| Crystal | Symmetry | Method | Result |
|---|---|---|---|
| W8Re | I4/mmm | GGA-PBEsol | D_calc 19.64 g/cc; mean distance to the closest neighbouring atom 2.721 Å; unit cell dimension a 9.439 Å; lattice parameter c 3.146 Å; mean distance between the W site and its first-shell neighbors 2.840 Å |
| CaMg2P2 | I4/mmm | HSE06 hybrid DFT | D_calc 2.344 g/cc; mean distance to the closest neighbouring atom 2.712 Å; unit cell dimension a 4.076 Å; lattice parameter c 12.85 Å; average nearest-neighbor distance at the 20-coordinate Ca site 3.668 Å |